According to optB88-vdW, tetragonal Ta2HfGe2 (P4/mbm, No. 127) has a density of states within about 0.2 eV of the Fermi level of 0.267 states/eV per atom.

At the r²SCAN level, tetragonal BiLa4S7 (P-4m2, No. 115) (at 3 GPa) shows a density of states within about 0.4 eV of the Fermi level of 0.201 states/eV per atom.